| formula | case | theory | remark | peak value of the total electron ionisation cross-section Q_ion [Å²] |
|---|---|---|---|---|
| gaseous GeCl3(OMe) | name: trichloro(methoxy)germane | binary-encounter-Bethe (BEB) theory on Hartree-Fock orbitals with an ωB97M-V threshold | this method missed its lab check | 15.3 |
| gaseous SeI2 | name: selenium diiodide | binary-encounter-Bethe (BEB) theory on G0W0 levels//ωB97X-D3(BJ) | this method missed its lab check | 15.8 |